Simulation summary

Formula, Symmetry, Functional, Result
monoclinic Cs8 Mo6 O24 Zr1, C2/m, DFT-r2SCAN, Cs 5p electron count per atom (filled states) 5.9; occupied Cs 5p band centre relative to the VBM -5.80 eV; Zr 4d electron count per atom (filled states) 1.7; occupied Zr 4d band centre relative to the VBM -3.04 eV; Mo 4d electron count per atom (filled states) 3.5; occupied Mo 4d band centre relative to the VBM -3.15 eV
monoclinic Cs8 Fe2 O7, P2₁/c, r2SCAN+U, Cs 5p electron count per atom (filled states) 5.9; occupied Cs 5p band centre relative to the VBM -8.67 eV; Fe 3d electron count per atom (filled states) 5.8; occupied Fe 3d band centre relative to the VBM -4.59 eV; O 2p electron count per atom (filled states) 5.3; occupied O 2p band centre relative to the VBM -1.43 eV
orthorhombic Mg2 Np1 O8 Pt1, Cmmm, DFT-r2SCAN, O 2p electron count per atom (filled states) 4.8; band center ε_2p − E_F of occupied O states -2.95 eV
CuMg14AlO16, Pmmm, DFT-r2SCAN, Cu 3d electron count per atom (filled states) 9.9; occupied Cu 3d band centre relative to the VBM -1.45 eV; Al 3p electron count per atom (filled states) 0.7; occupied Al 3p band centre relative to the VBM -7.76 eV; O 2p electron count per atom (filled states) 5.5; occupied O 2p band centre relative to the VBM -5.92 eV
hexagonal La1 P4 Pd6, P6̄m2, DFT-r2SCAN, La 5d electron count per atom (filled states) 2.3; band center ε_5d − E_F of occupied La states -3.50 eV; La 4f electron count per atom (filled states) 0.2; band center ε_4f − E_F of occupied La states -2.67 eV; Pd 4d electron count per atom (filled states) 9.2; band center ε_4d − E_F of occupied Pd states -3.75 eV
monoclinic C3 Ga3 Ti4 V2, C2/c, DFT-r2SCAN, Ti 3d electron count per atom (filled states) 2.8; band center ε_3d − E_F of occupied Ti states -2.49 eV; V 3d electron count per atom (filled states) 3.8; band center ε_3d − E_F of occupied V states -2.46 eV; Ga 4s electron count per atom (filled states) 1.2; band center ε_4s − E_F of occupied Ga states -6.19 eV
rhombohedral Al1 Au4 Mg2 Zn1, R3̄m, DFT-r2SCAN, Au 5d electron count per atom (filled states) 9.8; band center ε_5d − E_F of occupied Au states -5.34 eV; Zn 3d electron count per atom (filled states) 10; band center ε_3d − E_F of occupied Zn states -7.82 eV; Al 3p electron count per atom (filled states) 2.9; band center ε_3p − E_F of occupied Al states -4.17 eV
monoclinic Ag1 Ga1 S1 Se1, Cc, DFT-r2SCAN, Ag 4d electron count per atom (filled states) 9.8; occupied Ag 4d band centre relative to the VBM -3.08 eV; Ga 4s electron count per atom (filled states) 1.0; occupied Ga 4s band centre relative to the VBM -7.81 eV; Ga 4p electron count per atom (filled states) 1.7; Se 4p electron count per atom (filled states) 4.6
tetragonal Al1 B2 Mg2 Rh5, P4/mbm, DFT-r2SCAN, Rh 4d electron count per atom (filled states) 8.4; band center ε_4d − E_F of occupied Rh states -2.89 eV; Al 3p electron count per atom (filled states) 2.2; band center ε_3p − E_F of occupied Al states -3.61 eV; B 2p electron count per atom (filled states) 2.4; band center ε_2p − E_F of occupied B states -4.62 eV
tetragonal Mg1 Mo1 O6 Zr1, P4₂nm, DFT-r2SCAN, Zr 4d electron count per atom (filled states) 1.7; occupied Zr 4d band centre relative to the VBM -3.52 eV; Mo 4d electron count per atom (filled states) 3.3; occupied Mo 4d band centre relative to the VBM -4.68 eV; O 2p electron count per atom (filled states) 4.9; occupied O 2p band centre relative to the VBM -2.58 eV
YMgNi4Sn2, R-3m, DFT-r2SCAN, Y 4d electron count per atom (filled states) 2.2; band center ε_4d − E_F of occupied Y states -2.40 eV; Ni 3d electron count per atom (filled states) 9.0; band center ε_3d − E_F of occupied Ni states -1.78 eV; Sn 5s electron count per atom (filled states) 1.4; band center ε_5s − E_F of occupied Sn states -8.43 eV
Fe2TeSe, P4mm, r2SCAN+rVV10, Se 4p electron count per atom (filled states) 4.7; occupied Se 4p band centre relative to the VBM -4.08 eV